| compound | symmetry | case | method | remark | γ_surf [J m⁻²] |
|---|---|---|---|---|---|
| SrMgZnGa2 (100) | I-4m2, tetragonal | 4.4 Å film | optB88-vdW | doubtful: it includes the strain energy of another functional's geometry | 1.01 |